Simulation summary

[r2SCAN] cubic AlIrLiNb (F-43m): calculated E_gap = 0.29 eV
[HISS] rhombohedral N8Ti3Y5 (R-3m), [1-100] axis strained uniaxially by +1.6%: calculated E_gap = 0.00 eV
[HSE06] tetragonal AlCoInSe4 (I-4): calculated E_gap = 2.52 eV
[vdW-DF] Li3Cu7 (C2/m): calculated E_gap = 0.00 eV
[PBEsol] MgZn2S3 (P-3m1): calculated E_gap = 0.21 eV
[HSE06] monoclinic Ni2S3Se3V2 (Pm): calculated E_gap = 0.00 eV
[PBEsol] hexagonal Co5Ir (P-62m), sheared by +1.2% between the [1-100] and [0001] axes: calculated E_gap = 0.00 eV
[r2SCAN] MgCd4O5 (I4/m), +2% uniaxial strain along [100]: calculated E_gap = 0.40 eV